Computed values

With DFT-r2SCAN, we obtain for Ga2Sr3O6 in P-1, triclinic a density of 4.70 g/cm³, an energy above competing phases of 85 meV/atom and a cohesive energy of 5.14 eV/atom.

With DFT-r2SCAN, we obtain for Al2Rh3Sc in P-3m1, trigonal a density of 7.92 g/cm³, an energy above competing phases of 6 meV/atom, a cohesive energy of 5.75 eV/atom and a states at Fermi level of 0.17 per eV per atom.

With DFT-r2SCAN, we obtain for antiperovskite Mn3RhN in Pm-3m a density of 7.73 g/cm³, an energy above competing phases of -20 meV/atom, a cohesive energy of 4.50 eV/atom and a states at Fermi level of 0.39 per eV per atom.

Calculations on Ga3Rb in I-4m2, tetragonal with DFT-r2SCAN yield a density of 4.94 g/cm³, an energy above competing phases of -50 meV/atom and a cohesive energy of 2.54 eV/atom.